With r2SCAN, we obtain for V<sub>3</sub>P (vanadium phosphide) (Pm-3n) a wavenumber of the lowest-lying optical phonon at the Brillouin zone centre (negative if imaginary) of 225.8 cm^-1. Calculations on LiYCl<sub>4</sub> (lithium yttrium chloride) (C2/m) (+2% uniaxial strain along [010], other dimensions held) with PET-OMat-S+D3(BJ) (machine-learned potential) yield an energy difference ΔE with respect to the unstrained lattice of 1.748 meV per atom and a longitudinal stress in uniaxial tension (+) or compression (−) of 1.115 GPa. Calculations on the Zr-Nb-Mn compound ZrNb<sub>2</sub>Mn (Immm) with r2SCAN yield a mass density of 8.042 g/cm3, a ⟨d<sub>NN</sub>⟩ of 2.723 Å, a lattice parameter along the a axis of 3.215 Å, a lattice parameter b of 4.505 Å, a c of 9.464 Å and an average Zr-site bond length (14 nearest neighbors) of 3.008 Å. Calculations on Mg<sub>2</sub>Pd<sub>3</sub>Sb (magnesium palladium antimonide) (P-3m1) with PBEsol yield an electrical resistivity at 300 K of 18.2 μΩ-cm. Calculations on MoSi<sub>4</sub>C<sub>5</sub> (P3m1) with PBEsol yield a formation energy of -0.02 eV atom⁻¹. With r2SCAN+D3(BJ), we obtain for ZrTiSn<sub>2</sub>S<sub>2</sub>Se<sub>6</sub> (Cm) (remark: doubtful) an electron band mass of 0.68 m0. With mBEEF, we obtain for α-Sn (Fd-3m) (-1% biaxial strain in the (111) plane) a DOS within ~0.2 eV of E<sub>F</sub> of 0.046 states/eV per atom, an energy difference ΔE with respect to the unstrained lattice of 2.521 meV per atom and a half-trace of the in-plane stress tensor (compression negative) of -0.982 GPa. Calculations on MgGeAs<sub>2</sub>O<sub>8</sub> (C2/m) with r2SCAN yield a static dielectric constant ε<sub>0</sub> of 9.2. Calculations on RbAuF<sub>6</sub> (rubidium gold fluoride) (R-3m) with optPBE-vdW yield a m<sub>h</sub>* (harmonic average over directions) of 3.952 m0, a VRH shear modulus G of 7.99 GPa, a modulus of elasticity (Hill average) of 21.33 GPa, an elastic constant C<sub>11</sub> of 41.57 GPa and an elastic constant C<sub>12</sub> of 17.29 GPa. Calculations on TiSiC<sub>2</sub> (Cm) with CAM-B3LYP yield a calculated direct band gap of 5.072 eV. Calculations on the Ca-La-Zn compound CaLa<sub>2</sub>Zn (P4/mmm) with PBEsol yield a DOS within ~0.4 eV of E<sub>F</sub> of 1.233 states/eV per atom. With EAM (force field), we obtain for the Ti-Mo-Al compound TiMo<sub>2</sub>Al (Ama2) a volume per atom of 16.9 Å3/atom.